First-principles data

clean amorphous InGaZnO4 surface, surface In atom (bonded to 3 O; 0.9 Å below the adsorbate-free surface's top heavy atom) beside reacted AlMe2Cl (split into CH3AlCl (on O) and CH3 (on O)), at a coverage of 0.86/nm²; r²SCAN ΔSCF on r²SCAN+rVV10 geometries (remark: its lab check passed, but had no case like this; one small patch, and a learned potential made the glass; other products may be lower); In 3d5/2 core-level shift with respect to the substrate line: 0.57 eV; In 3d5/2 BE shift from the substrate line (initial-state part only): 0.76 eV; In 3d5/2 core-level shift from the substrate line (final-state part only): -0.19 eV